Simulation summary

crystal & space group & method & unit-cell parameter a [Å] & cell length c [Å] & density [g/cc] & mean NN distance [Å] \\
\hline
Y5Sc3Sb8 & R-3m & DFT-r2SCAN & 8.623 & 21.10 & 5.696 & 3.019 \\